formula  space group  case  theory  result
AlZnPt  F-43m, No. 216  -  rSCAN  electronic DOS in a window of about ±0.2 eV centered on the Fermi energy 0.377 states/eV per atom; average Fermi velocity 10.25 10⁵ m/s
In5P3Sb2  I-4m2, No. 119  -  SevenNet-0 (machine-learned potential)  elastic constant C44 15.04 GPa; ν_VRH 0.348; empirically estimated Vickers hardness 2.179 GPa; speed of sound (longitudinal, polycrystalline) 3.523 km s⁻¹; transverse sound velocity vt of the polycrystalline aggregate 1.700 km s⁻¹; elastic-constant Debye temperature TD 182.5 K
FeMn3Ge4  R3, No. 146  at 6 GPa  PBE  cell length a 6.630 Å; lattice parameter c 8.090 Å; ρ 8.268 g cm⁻³; mean distance to the closest neighbouring atom 2.386 Å; minimum first-shell distance around Mn 2.396 Å; maximum first-shell bond length around manganese 2.887 Å
SnWSe4  P-6m2, No. 187  -2.4% biaxial strain in the (0001) plane  rev-vdW-DF2  calculated bandgap 0.0 eV